1. Ru in place of one Si atom 4.6 Å below the Si/Ti-terminated C54-TiSi2(131) surface, axes a < b < c: rev-vdW-DF2 (remark: this method missed its lab check on pure metals) substitution energy (Ru taken from solid Ru, Si returned to solid Si) 1.41 eV
2. Ga substituting for Nb in amorphous Ni60Nb40, mean over sites: PBEsol on r2SCAN geometries (remark: not checked against measurements; a learned potential made the glass; only 2 sites gave a value) substitution energy (against bulk Ga and bulk Nb) -0.29 eV
3. Ir substituting for one Mo atom at a depth of 1.7 Å in Si-terminated hexagonal MoSi2(10-11): BEEF-vdW on rescaled rev-vdW-DF2 geometries (remark: the same calculation in rev-vdW-DF2 missed its lab check on pure metals) substitution energy (Ir taken from solid Ir, Mo returned to solid Mo) 0.09 eV, segregation energy (from the like site 4.6 Å deep, negative if this site is favored) -0.54 eV
4. one germanium atom incorporated on the titanium sublattice of TiSi at 3.1 Å below the Si/Ti-terminated (210) face, axes b < c < a, Ge relaxes off the site: RPBE on rescaled rev-vdW-DF2 geometries (remark: the same calculation in rev-vdW-DF2 missed its lab check on pure metals) substitution energy (Ge taken from solid Ge, Ti returned to solid Ti) 3.42 eV, segregation energy (from the like site 5.1 Å deep, negative if this site is favored) -0.56 eV